{"compound": "K2RuBr6", "space_group": "C2/m", "system": "(001)-oriented surface, 11.8 Å thick", "method": "DFT-HSE06", "total magnetic moment per atom [μB per atom]": 0.22}
{"compound": "Fe4Ge", "system": "(110)-cut slab, ≈9 Å thick, Fe → Co substitution at the outermost Fe sites", "method": "DFT-HSE06", "total magnetic moment per atom [μB per atom]": 2.10}
{"compound": "Mn2CrGeN", "space_group": "I4/mcm", "system": "(100)-oriented surface, 10.3 Å thick", "method": "DFT-r2SCAN", "total magnetic moment per atom [μB per atom]": 1.95}
{"compound": "CeAgCd2", "space_group": "Fm-3m", "method": "DFT-HSE06", "total magnetic moment per atom [μB per atom]": 0.27}
{"compound": "Hf3V2S10", "space_group": "C2/m", "method": "HSE06+D3(BJ)", "total magnetic moment per atom [μB per atom]": 0.13}
{"compound": "K2UF6", "space_group": "P-62m", "method": "PBEsol+U", "total magnetic moment per atom [μB per atom]": 0.22}
{"compound": "PtNi6", "space_group": "R-3", "method": "N12", "total magnetic moment per atom [μB per atom]": 0.54}
{"compound": "Eu2Ti2O5", "space_group": "P4/mmm", "method": "DFT-r2SCAN", "total magnetic moment per atom [μB per atom]": 1.56}
{"compound": "K2NiO2", "system": "(110) film, about 11 Å thick, with Co for the outermost Ni", "method": "rev-vdW-DF2+U", "total magnetic moment per atom [μB per atom]": 0.50}
{"compound": "Zr2TaFe", "space_group": "P4mm", "system": "(110)-oriented surface, 8.8 Å thick", "method": "DFT-HSE06", "total magnetic moment per atom [μB per atom]": 0.21}
{"compound": "CoPt", "space_group": "R3m", "experiment": "CoPt (tetragonal, P4/mmm): saturation moment per atom = 1.18 μB (low temperature)", "method": "BEEF-vdW", "total magnetic moment per atom [μB per atom]": 1.03}
{"compound": "MgFeIr2", "space_group": "Fm-3m", "method": "PBEsol+SOC", "total magnetic moment per atom [μB per atom]": 0.99}
{"compound": "LiCrBr4", "space_group": "P2/m", "system": "2D form, 3-layer", "method": "PBEsol+SOC", "total magnetic moment per atom [μB per atom]": 0.50}
{"compound": "PdNiF6", "space_group": "R-3", "system": "(11-20)-oriented surface, 4.9 Å thick", "method": "HISS", "total magnetic moment per atom [μB per atom]": 0.25}
{"compound": "MnFeCoNi", "space_group": "I-4m2", "system": "(100)-oriented surface, 6.9 Å thick", "method": "TASK", "total magnetic moment per atom [μB per atom]": 2.37}
{"compound": "TaMn2B4", "space_group": "Immm", "method": "DFT (LDA)", "total magnetic moment per atom [μB per atom]": 0.52}
{"compound": "Sc3CoIn2", "space_group": "P4/mmm", "method": "DFT-r2SCAN", "total magnetic moment per atom [μB per atom]": 0.12}
{"compound": "Cs2CuAgCrTe4", "space_group": "Cm", "method": "AM05", "total magnetic moment per atom [μB per atom]": 0.31}
{"compound": "La6AlCrO2", "space_group": "Fm-3m", "method": "PBEsol+SOC", "total magnetic moment per atom [μB per atom]": 0.41}
{"compound": "Ba2LaRhO6", "space_group": "Fm-3m", "system": "(110)-oriented surface, 6.0 Å thick", "method": "r2SCAN+D3(BJ)", "total magnetic moment per atom [μB per atom]": 0.20}
{"compound": "HoAu2", "space_group": "I4/mmm", "system": "(001)-oriented surface, 4.5 Å thick", "method": "HISS", "total magnetic moment per atom [μB per atom]": 1.41}
{"compound": "TaMnGe", "space_group": "P-62m", "system": "(10-10)-oriented surface, 5.6 Å thick", "method": "DFT-r2SCAN", "total magnetic moment per atom [μB per atom]": 1.08}
{"compound": "CoFe", "system": "(110)-cut slab, ≈8 Å thick, Fe → Mn substitution at the outermost Fe sites", "method": "WC", "total magnetic moment per atom [μB per atom]": 2.27}
{"compound": "Ti2MnSe3S3", "space_group": "Cm", "method": "r2SCAN+rVV10", "total magnetic moment per atom [μB per atom]": 0.34}
{"compound": "WCo2Ni", "space_group": "I-4m2", "system": "(100) surface, 3.5 Å film", "method": "HSE12s", "total magnetic moment per atom [μB per atom]": 0.87}
{"compound": "EuI2", "space_group": "Pbca", "system": "(010) surface, 14.8 Å film", "method": "DFT-HSE06", "total magnetic moment per atom [μB per atom]": 2.33}
{"compound": "La3FeAu", "space_group": "C2/m", "system": "(010) surface, 7.7 Å film", "method": "HISS", "total magnetic moment per atom [μB per atom]": 0.16}
{"compound": "DyNiIn2", "space_group": "Cmcm", "method": "WC", "total magnetic moment per atom [μB per atom]": 1.21}
{"compound": "CaCoMnGe2", "space_group": "I-4m2", "system": "(100)-oriented surface, 3.9 Å thick", "method": "DFT (LDA)", "total magnetic moment per atom [μB per atom]": 0.73}
{"compound": "Pt3Ga", "system": "(101)-cut slab, ≈9 Å thick, Pt → Co substitution at the outermost Pt sites", "method": "EV93", "total magnetic moment per atom [μB per atom]": 0.52}
{"compound": "Fe5Si", "space_group": "P-3m1", "method": "WC", "total magnetic moment per atom [μB per atom]": 1.61}
{"compound": "RbVBr3", "space_group": "P63/mmc", "method": "HSEsol", "total magnetic moment per atom [μB per atom]": 0.60}